1. Hf₅Ga₄ (P6₃/mcm): HSE06 N(E) within ~0.4 eV of EF 0.683 states/eV per atom